We ran CCSD(T) with measured sublimation enthalpies on the reaction Ru(PhEt)(chd)(g) + 1/9 (CH3)3CNH2(g) → Ru(s) + 43/9 CH3CCH(g) + 1/9 HCN(g) (PhEt: ethylbenzene, chd: 1,3-cyclohexadiene) and found that its enthalpy of reaction at 298 K is 7.58 eV.

When the reaction MoCl4(g) + 2 H2O(g) → Mo(s) + O2(g) + 4 HCl(g) is calculated with ωB97M-V with measured sublimation enthalpies (remark: this method missed its lab check), the enthalpy of reaction at 298 K is 4.37 eV.

When the reaction RhH(PF3)4(g) + 9/4 O2(g) → Rh(s) + 4 POF3(g) + 1/2 H2O(g) is calculated with ωB97M-V with measured sublimation enthalpies (remark: this method missed its lab check), the enthalpy of reaction at 298 K is -11.30 eV.

We ran ωB97M-V with measured sublimation enthalpies and rev-vdW-DF2's formation energy of the solid on the process that consumes MoO$_2$Cl$_2$(g) and 3 SiH$_4$(g) to deposit MoSi$_2$(s) and evolve SiCl$_2$(g), 4 H$_2$(g) and 2 H$_2$O(g) (remark: this method missed its lab check) and found that its enthalpy of reaction at 298 K is -3.08 eV.